Calculated properties

Q: What does r2SCAN+SOC give for Y5Cd (No. 123)?
A: The average volume per atom is 31.1 Å^3/atom.

Q: What does BLYP+D3 give for BiSb3Se2Te4 (No. 6) (remark: doubtful: it includes the strain energy of another functional's geometry)?
A: The ΔEf is -0.18 eV/atom.

Q: What does DFT (r2SCAN) give for Zr4N3O (No. 65)?
A: The mass density is 7.253 g/cm3, the avg. NN distance rNN is 2.258 angstrom, the a-axis lattice constant is 6.482 angstrom, the b-axis lattice constant is 9.181 angstrom, the c-axis lattice parameter is 3.254 angstrom and the average nearest-neighbor distance around N (CN = 6) is 2.273 angstrom.

Task: estimate the mBEEF result for the (010) surface of Cu2SiTe3 (Cc) (12.5 Å film).
Answer: electron affinity (EA) 5.13 eV